Calculated properties

Q: What does r2SCAN ΔSCF give for an In atom (neighbours O at 2.08, 2.13, 2.22 and 2.22 Å; H at 1.84 Å; nearest metal Zn at 2.97 Å; 1.84 Å from the defect) at an O vacancy holding one H (charge +1; as H on metal; the missing O was bonded to 4 In; nearest metals In at 2.0 Å, In at 2.2 Å, In at 2.8 Å, In at 3.0 Å and In at 3.6 Å) in amorphous In-Zn-O with In:Zn = 5:1 (remark: not checked against measurements; a learned potential made the glass; without the cell's charged background, about 0.2 eV higher per unit of positive charge)?
A: The In 3d XPS binding energy shift vs. the mean over In atoms in the defect-free film is 0.44 eV.